Simulation summary

triclinic Ge2Sn3SiC6 [P1, no. 1] | r²SCAN | mean distance from Sn to its 2 nearest neighbours 2.207 Å
monoclinic Rb3KZn2Sn2 [Pm, no. 6] | HSE | mean distance from Sn to its 2 nearest neighbours 2.612 Å